First-principles data

- gas-phase ion-pair formation e⁻ + RhMe(CO)3 → RhMe(CO)2⁻ + CO⁺ + e⁻: r2SCAN-D4//ωB97X-D3(BJ) (remark: not checked against measurements) thermochemical threshold energy at 0 K 13.94 eV
- gas-phase ion-pair dissociation e⁻ + PHCl → PCl⁺ + H⁻ + e⁻: PBE0-D3(BJ)//ωB97X-D3(BJ) (remark: not checked against measurements) thermochemical threshold energy at 0 K 11.65 eV